Simulation summary

Compound, Symmetry, Functional, "m*h,a [m_e]", Hole mass 16° off the (010) normal [m_e], Hole effective mass mh* at 16° from [001] [m_e]
Na₂PdCr₂O₈, "P-1, No. 2", r2SCAN, 1.7, 16, 24